DFT results

[r2SCAN+rVV10] MoO3-II (P2_1/m, monoclinic), -1% biaxial strain in the (001) plane: median optical excitation energy = 5.895 eV, strain-induced change in total energy = 2.076 meV per atom, average in-plane normal stress (+ tensile, − compressive) = -2.659 GPa
[DFT (PBEsol)] CdSnSi2O7 (C2): median optical excitation energy = 10.27 eV, hole eff. mass (directional harmonic avg.) = 1.797 m_e